Calculations on CePaTe₄ (Imm2) with r2SCAN+rVV10 yield a states at Fermi level with spin-orbit coupling of 0.26 per eV per atom. With DFT (r2SCAN), we obtain for PtZn₂In (P6₃/mmc) a states at Fermi level with spin-orbit coupling of 0.23 per eV per atom. Calculations on Co₂AsTe₂ (P6₃/mmc) with r2SCAN+rVV10 yield a states at Fermi level with spin-orbit coupling of 0.47 per eV per atom. With DFT (r2SCAN), we obtain for Ba₃Bi₂RuO₉ (P3̄c1) a states at Fermi level with spin-orbit coupling of 0.14 per eV per atom. Calculations on Ba₅Pt₂Au (Cmcm) with DFT (r2SCAN) yield a states at Fermi level with spin-orbit coupling of 0.41 per eV per atom. With DFT (r2SCAN), we obtain for Cr2FeIr9 (P4/mmm) a states at Fermi level with spin-orbit coupling of 0.76 per eV per atom and a cohesive energy with spin-orbit coupling of 5.95 eV/atom. With DFT (r2SCAN), we obtain for Ta₄ZnC₂As (P6̄m2) a states at Fermi level with spin-orbit coupling of 0.36 per eV per atom. With DFT (r2SCAN), we obtain for CeNiSb₂ (P2₁/m) a states at Fermi level with spin-orbit coupling of 0.76 per eV per atom. With DFT (r2SCAN), we obtain for CaLaSn2 (Amm2) a states at Fermi level with spin-orbit coupling of 0.66 per eV per atom. With r2SCAN+rVV10, we obtain for Y₆Sn₂AsTe₃ (C2/m) a states at Fermi level with spin-orbit coupling of 0.22 per eV per atom. With r2SCAN+rVV10, we obtain for YInTe₂ (R3̄m) a states at Fermi level with spin-orbit coupling of 0.02 per eV per atom. Calculations on La₂NiPt₃Zn₄ (P4̄m2) with DFT (r2SCAN) yield a states at Fermi level with spin-orbit coupling of 0.44 per eV per atom and a cohesive energy with spin-orbit coupling of 4.09 eV/atom. Calculations on MgTi₂Pt₂CuZn₂ (P4̄m2) with DFT (r2SCAN) yield a states at Fermi level with spin-orbit coupling of 0.54 per eV per atom and a cohesive energy with spin-orbit coupling of 4.07 eV/atom. Calculations on Rh₄IrCu (C2/m) with DFT (r2SCAN) yield a states at Fermi level with spin-orbit coupling of 1.24 per eV per atom and a cohesive energy with spin-orbit coupling of 5.17 eV/atom. With DFT (r2SCAN), we obtain for Ba5Au4In (P4/mmm) a states at Fermi level with spin-orbit coupling of 0.79 per eV per atom. Calculations on CsHgTe₂ (Cccm) with r2SCAN+rVV10 yield a states at Fermi level with spin-orbit coupling of 0.29 per eV per atom.